Calculated properties

Hf7V9Si8 in P4mm by DFT (r2SCAN) -> volume 15.5 Å^3/atom
Li4ZnTeO6 in #43 by hybrid DFT (HSE06) -> ΔEf -1.75 eV per atom
In2GaAlAs4 in #82, Si_Ga center by the study of a defect (r2SCAN, against HSE06's band edges) -> energy of formation of the defect with the Fermi energy at the gap centre, in the growth limit that favours it 0.10 eV
(11-21)-oriented ScCoSi surface in #189 by RPBE (remark: on the ScSi side of (11−21), next to Co, Sc and Si) -> ΔE‡(N2* dissociation, RPBE) 0.97 eV, dissociative adsorption barrier of gas-phase N2 (RPBE) 0.07 eV, RPBE energy of N2 fragments coadsorbed on neighboring sites -2.09 eV, DFT-RPBE transition state energy for dissociative chemisorption of N2 0.07 eV